{"formula": "MnRaSbF", "sg": "No. 129", "case": "(100) surface, 6.7 Å thick film", "xc": "HSE", "remark": "not the ground state", "calculated electronic band gap [eV]": 0.00}
{"formula": "RhMoZrHf", "sg": "No. 99", "xc": "optB88-vdW", "average DOS within approximately ±0.4 eV of the Fermi level [states/eV per atom]": 0.799}